Computed values

- NbWSe3S, sheet: SCAN density of states within about 0.2 eV of the Fermi level 0.575 states/eV per atom
- hafnium ditelluride, two-dimensional structure: PBEsol (remark: doubtful) density of states within about 0.2 eV of the Fermi level 0.299 states/eV per atom
- TaTeSe, two-dimensional structure, uniaxial strain of +1.6% in the sheet plane, transverse to the shortest primitive vector: PBEsol density of states within about 0.2 eV of the Fermi level 0.878 states/eV per atom, energy relative to the unstrained cell 2.045 meV/atom, uniaxial stress, positive in tension 1.393 N/m
- Pt (Fm-3m): PBEsol density of states within about 0.2 eV of the Fermi level 1.793 states/eV per atom, mean Fermi velocity 4.309 10⁵ m/s, shear modulus (Hill average) 67.88 GPa, elastic constant C12 254.8 GPa, elastic constant C44 80.51 GPa, Poisson's ratio (Hill average) 0.391; vs experiment: shear modulus 62 GPa, C12 251 GPa (fcc), C44 76.5 GPa (fcc), Poisson's ratio 0.39 (fcc, 293 K)
- titanium yttrium aluminum oxide (TiYAl₂O₆) (P4/mmm): BLYP density of states within about 0.2 eV of the Fermi level 0.189 states/eV per atom, spin polarisation near the Fermi level 99.92 %, largest spin moment on one atom 0.955 μB
- nickel monoboride (P6₃/mmc), biaxially strained by +1% in the (0001) plane: PBEsol density of states within about 0.2 eV of the Fermi level 0.551 states/eV per atom, mean Fermi velocity 3.835 10⁵ m/s, energy relative to the unstrained cell 1.367 meV/atom, mean in-plane stress, positive in tension 2.829 GPa
- La-Pb compound LaPb₂ (P6/mmm): r2SCAN density of states within about 0.2 eV of the Fermi level 0.633 states/eV per atom
- bct tin (I4/mmm), biaxially strained by +2.4% in the (110) plane: LDA density of states within about 0.2 eV of the Fermi level 0.517 states/eV per atom, mean Fermi velocity 15.36 10⁵ m/s, mean in-plane stress, positive in tension 1.112 GPa
- ZnIn5 (R32), +0.5% biaxial strain in the (0001) plane: r2SCAN density of states within about 0.2 eV of the Fermi level 0.438 states/eV per atom, mean in-plane stress, positive in tension 0.338 GPa
- magnesium cadmium zinc selenide (Mg₂CdZnSe₄) (P4/mmm): LDA (remark: doubtful) density of states within about 0.2 eV of the Fermi level 0.133 states/eV per atom
- ZrSnTe4 (P-3m1), +0.5% biaxial strain in the (0001) plane: r²SCAN+rVV10 density of states within about 0.2 eV of the Fermi level 0.249 states/eV per atom
- Pd-Ni-Sn compound PdNi₃Sn₄ (Pm), biaxially strained by +1% in the (100) plane: PBEsol density of states within about 0.2 eV of the Fermi level 0.295 states/eV per atom, mean in-plane stress, positive in tension 0.784 GPa